Calculated properties

Formula & Space group & Case & Functional & Result \\
\hline
ZnAg$_{2}$SiTe$_{4}$ & I-42m & - & PET-OMat-S+D3(BJ) (machine-learned potential) & bulk modulus 49 GPa \\
ScRh$_{2}$NiB & P4/mmm & biaxially strained by +1.5% in the (110) plane & r2SCAN meta-GGA & lattice parameter a 4.107 Å; lattice parameter c 3.915 Å; crystal density 8.056 g cm⁻³; average nearest-neighbor distance 2.172 Å; min. B–1NN distance 1.957 Å; maximum first-shell bond length around boron 2.054 Å \\
ordered SnPtS$_{3.5}$Te$_{0.5}$ & Cm & - & r2SCANh & calculated band gap E$_{g}$ 1.12 eV \\
TiPdCu & I4mm & - & DFT-LDA & calculated band gap E$_{g}$ 0.00 eV \\